First-principles data

Formula	Functional	Remark	Oxygen coverage [ML]
ruthenium (0001) surface with adsorbed O from an O2 exposure of 3 × 10⁻⁶ Torr·s at 300 K	kinetic Monte Carlo on r²SCAN (our DFT code, runs: 64)	-	0.09
oxygen left on a one-atom-thick platinum overlayer on the (111) face of iridium by an exposure of 1 L to O2 at 450 K	kinetic Monte Carlo on r²SCAN (VASP)	-	0.00
oxygen on Nb(110), after 1.23 L of O2 at 350 K	kinetic Monte Carlo on BEEF-vdW (VASP)	-	0.30
platinum (111) surface with adsorbed O from an O2 exposure of 30 × 10⁻⁶ Torr·s at 200 K	kinetic Monte Carlo on the mean of r²SCAN and BEEF-vdW	a saddle wasn't confirmed	0.01
oxygen adsorbed on -2%-strained Rh(111) after dosing 10 L O2 at 450 K	kinetic Monte Carlo on BEEF-vdW (VASP)	-	0.38
oxygen on a monolayer of Rh on Pt(111), after 3 L of O2 at 350 K	kinetic Monte Carlo on BEEF-vdW (VASP)	-	0.45
oxygen left on a one-atom-thick palladium overlayer on the (0001) face of ruthenium by an exposure of 30 L to O2 at 200 K	kinetic Monte Carlo on the mean of r²SCAN and BEEF-vdW	-	0.00
molybdenum (110) surface with adsorbed O from an O2 exposure of 30 × 10⁻⁶ Torr·s at 400 K	kinetic Monte Carlo on the mean of r²SCAN and BEEF-vdW	-	0.79
palladium (111) surface with adsorbed O from an O2 exposure of 1 × 10⁻⁶ Torr·s at 700 K	kinetic Monte Carlo on BEEF-vdW (VASP)	-	0.00
cobalt (0001) surface with adsorbed O from an O2 exposure of 30 × 10⁻⁶ Torr·s at 400 K	kinetic Monte Carlo on BEEF-vdW (VASP, hop ceiling: 0.1)	-	0.34
oxygen left on a one-atom-thick ruthenium overlayer on the (111) face of platinum by an exposure of 260 L to O2 at 200 K	kinetic Monte Carlo on r²SCAN (VASP)	-	0.89
oxygen on Cu(111), after 30 L of O2 at 400 K	kinetic Monte Carlo on the mean of r²SCAN and BEEF-vdW	a bulk oxide is more stable; a saddle wasn't confirmed	0.22
titanium (0001) surface with adsorbed O from an O2 exposure of 100 × 10⁻⁶ Torr·s at 300 K	kinetic Monte Carlo on BEEF-vdW (VASP)	-	1
osmium (0001) surface with adsorbed O from an O2 exposure of 100 × 10⁻⁶ Torr·s at 300 K	kinetic Monte Carlo on the mean of r²SCAN and BEEF-vdW	-	0.63
oxygen left on a one-atom-thick molybdenum overlayer on the (110) face of tungsten by an exposure of 3 L to O2 at 350 K	kinetic Monte Carlo on r²SCAN (VASP)	-	0.09
oxygen left on a one-atom-thick palladium overlayer on the (111) face of platinum by an exposure of 30 L to O2 at 200 K	kinetic Monte Carlo on the mean of r²SCAN and BEEF-vdW	a saddle wasn't confirmed	0.04
iridium (111) surface with adsorbed O from an O2 exposure of 41 × 10⁻⁶ Torr·s at 255 K	kinetic Monte Carlo on BEEF-vdW (VASP)	-	0.52
oxygen left on a one-atom-thick rhodium overlayer on the (0001) face of ruthenium by an exposure of 30 L to O2 at 200 K	kinetic Monte Carlo on BEEF-vdW (VASP, hop ceiling: 10)	-	0.34
rhenium (0001) surface with adsorbed O from an O2 exposure of 3 × 10⁻⁶ Torr·s at 200 K	kinetic Monte Carlo on BEEF-vdW (VASP)	-	0.63
oxygen left on a one-atom-thick rhodium overlayer on the (111) face of iridium by an exposure of 100 L to O2 at 300 K	kinetic Monte Carlo on the mean of r²SCAN and BEEF-vdW	-	0.50
tungsten (110) surface with adsorbed O from an O2 exposure of 300 × 10⁻⁶ Torr·s at 600 K	kinetic Monte Carlo on the mean of r²SCAN and BEEF-vdW	-	1
vanadium (110) surface with adsorbed O from an O2 exposure of 3 × 10⁻⁶ Torr·s at 350 K	kinetic Monte Carlo on BEEF-vdW (VASP)	-	0.46
oxygen left on a one-atom-thick palladium overlayer on the (111) face of gold by an exposure of 10 L to O2 at 450 K	kinetic Monte Carlo on the mean of r²SCAN and BEEF-vdW	-	0.15
aluminum (111) surface with adsorbed O from an O2 exposure of 1000 × 10⁻⁶ Torr·s at 250 K	kinetic Monte Carlo on r²SCAN (VASP)	-	0.99